First-principles data

* Sr5Rh3 (space group P63/mcm): r2SCAN meta-GGA width of the energy range where the principal components of Re ε differ in sign 0.00 eV, average interband dielectric loss factor ε″ over the 800–2500 nm band 29
* Ta3Ru (space group Immm, No. 71): r2SCAN meta-GGA width of the energy range where the principal components of Re ε differ in sign 0.00 eV, average interband dielectric loss factor ε″ over the 800–2500 nm band 46
* Sr2Pt3Zn4 (space group Cmce, No. 64): r2SCAN meta-GGA width of the energy range where the principal components of Re ε differ in sign 0.00 eV, average interband dielectric loss factor ε″ over the 800–2500 nm band 37
* Sc2Ru3Cu (space group R-3m, No. 166): r2SCAN meta-GGA width of the energy range where the principal components of Re ε differ in sign 0.00 eV, average interband dielectric loss factor ε″ over the 800–2500 nm band 56
* SrNi3Ga2 (space group P6/mmm, No. 191): r2SCAN meta-GGA width of the energy range where the principal components of Re ε differ in sign 0.00 eV, average interband dielectric loss factor ε″ over the 800–2500 nm band 40
* ScPd4Pt (space group Cmmm, No. 65): r2SCAN meta-GGA width of the energy range where the principal components of Re ε differ in sign 0.00 eV, average interband dielectric loss factor ε″ over the 800–2500 nm band 44
* Y8C3NS4 (space group R-3m, No. 166): r2SCAN meta-GGA width of the energy range where the principal components of Re ε differ in sign 0.00 eV, average interband dielectric loss factor ε″ over the 800–2500 nm band 0.45
* HfTiZnAl (space group P4mm, No. 99): r2SCAN meta-GGA width of the energy range where the principal components of Re ε differ in sign 0.00 eV, average interband dielectric loss factor ε″ over the 800–2500 nm band 41
* RhSb (space group P63/mmc, No. 194): r2SCAN meta-GGA width of the energy range where the principal components of Re ε differ in sign 0.00 eV, average interband dielectric loss factor ε″ over the 800–2500 nm band 21
* NiRuRh (space group Imm2): r2SCAN meta-GGA width of the energy range where the principal components of Re ε differ in sign 0.00 eV, average interband dielectric loss factor ε″ over the 800–2500 nm band 115
* Cu2NiGe (space group I4/mmm, No. 139): r2SCAN meta-GGA width of the energy range where the principal components of Re ε differ in sign 0.00 eV, average interband dielectric loss factor ε″ over the 800–2500 nm band 22
* ScTiCu4Zn2 (space group P4/mmm, No. 123): r2SCAN meta-GGA width of the energy range where the principal components of Re ε differ in sign 0.00 eV, average interband dielectric loss factor ε″ over the 800–2500 nm band 35
* Sr2Pt3GaSi4 (space group P-4m2, No. 115): r2SCAN meta-GGA width of the energy range where the principal components of Re ε differ in sign 0.00 eV, average interband dielectric loss factor ε″ over the 800–2500 nm band 30
* NiRhIr (space group I4mm, No. 107): r2SCAN meta-GGA width of the energy range where the principal components of Re ε differ in sign 0.00 eV, average interband dielectric loss factor ε″ over the 800–2500 nm band 84
* Sr3Pd3In (space group Cmcm, No. 63): r2SCAN meta-GGA width of the energy range where the principal components of Re ε differ in sign 0.00 eV, average interband dielectric loss factor ε″ over the 800–2500 nm band 34
* CaCu8Zn3 (space group P3m1, No. 156): r2SCAN meta-GGA width of the energy range where the principal components of Re ε differ in sign 0.00 eV, average interband dielectric loss factor ε″ over the 800–2500 nm band 64
* Y4Rh2CuGa (space group P4/mmm, No. 123): r2SCAN meta-GGA width of the energy range where the principal components of Re ε differ in sign 0.00 eV, average interband dielectric loss factor ε″ over the 800–2500 nm band 25
* V2IrC (space group R3m, No. 160): r2SCAN meta-GGA width of the energy range where the principal components of Re ε differ in sign 0.04 eV, average interband dielectric loss factor ε″ over the 800–2500 nm band 59
* Nd2Pd3Ge5 (space group Ibam): r2SCAN meta-GGA width of the energy range where the principal components of Re ε differ in sign 0.00 eV, average interband dielectric loss factor ε″ over the 800–2500 nm band 42
* Pd2PtSn4 (space group R-3m, No. 166): r2SCAN meta-GGA width of the energy range where the principal components of Re ε differ in sign 0.00 eV, average interband dielectric loss factor ε″ over the 800–2500 nm band 29
* La2Ni3AuSn4 (space group P-4m2, No. 115): r2SCAN meta-GGA width of the energy range where the principal components of Re ε differ in sign 0.00 eV, average interband dielectric loss factor ε″ over the 800–2500 nm band 26
* Pt2Ag2B (space group P4/mbm): r2SCAN meta-GGA width of the energy range where the principal components of Re ε differ in sign 0.37 eV, average interband dielectric loss factor ε″ over the 800–2500 nm band 7.9
* Li2Mg6Pd (space group P-3m1, No. 164): r2SCAN meta-GGA width of the energy range where the principal components of Re ε differ in sign 0.00 eV, average interband dielectric loss factor ε″ over the 800–2500 nm band 22
* Hf2AuZn6 (space group P-3m1, No. 164): r2SCAN meta-GGA width of the energy range where the principal components of Re ε differ in sign 0.00 eV, average interband dielectric loss factor ε″ over the 800–2500 nm band 45
* Th7Ir3 (space group P63mc, No. 186): r2SCAN meta-GGA width of the energy range where the principal components of Re ε differ in sign 0.00 eV, average interband dielectric loss factor ε″ over the 800–2500 nm band 78
* Y2Cu3Ga (space group Imm2): r2SCAN meta-GGA width of the energy range where the principal components of Re ε differ in sign 0.00 eV, average interband dielectric loss factor ε″ over the 800–2500 nm band 42
* Sr3MgIn2 (space group P4/mmm, No. 123): r2SCAN meta-GGA width of the energy range where the principal components of Re ε differ in sign 0.00 eV, average interband dielectric loss factor ε″ over the 800–2500 nm band 25
* Y3ScPd2 (space group Immm): r2SCAN meta-GGA width of the energy range where the principal components of Re ε differ in sign 0.00 eV, average interband dielectric loss factor ε″ over the 800–2500 nm band 29
* MgPt2Si (space group Cmcm, No. 63): r2SCAN meta-GGA width of the energy range where the principal components of Re ε differ in sign 0.00 eV, average interband dielectric loss factor ε″ over the 800–2500 nm band 25
* MgAg4Ga2 (space group I4/mmm): r2SCAN meta-GGA width of the energy range where the principal components of Re ε differ in sign 0.00 eV, average interband dielectric loss factor ε″ over the 800–2500 nm band 61
* BaCaPtGa (space group Amm2, No. 38): r2SCAN meta-GGA width of the energy range where the principal components of Re ε differ in sign 0.00 eV, average interband dielectric loss factor ε″ over the 800–2500 nm band 25
* Sr3Y3ScTe8 (space group R-3m, No. 166): r2SCAN+rVV10 width of the energy range where the principal components of Re ε differ in sign 0.05 eV, average interband dielectric loss factor ε″ over the 800–2500 nm band 1.0